Within r2SCAN, Ba2MgPtAu (P4/nmm, No. 129) is found to have a V_zz(Pt) of 6.64 ×10²¹ V/m², an asymmetry parameter η of the Pt EFG tensor of 0.00, a V_zz(Au) of -4.98 ×10²¹ V/m², an asymmetry parameter η of the Au EFG tensor of 0.00, an abs(C_Q) for Au of 65.9 MHz and a highest ν_NQR(Au) of 32.9 MHz.
Within r²SCAN+rVV10, La4AuTe3 (Cmmm, No. 65) is found to have a V_zz(Au) of -22.6 ×10²¹ V/m², an asymmetry parameter η of the Au EFG tensor of 0.88, an abs(C_Q) for Au of 299 MHz and a highest ν_NQR(Au) of 168 MHz.